crystal; space group; case; method; result
HfCrP; Pnma; (112) surface; DFT-r2SCAN; work function Φ 4.0 eV
Ru5Si6; #122; -; a learned potential, on a structure that the potential relaxed and DFT didn't; "equilibrium volume V0 from ML force field relaxation only (no DFT relaxation) 14.38 Å³ per atom; energy of formation ΔEf from a machine-learned interatomic potential at the geometry optimized with that potential rather than DFT -0.314 eV/atom; MLIP energy above competing phases (MLIP-relaxed structure, no DFT relaxation) 328 meV/atom"
TiSbTe4; #143; -; r²SCAN+rVV10; E_form -0.4 eV/atom
Ga4O3; #15; -; DFT-r2SCAN; magnetic moment per atom 0.0 Bohr magnetons per atom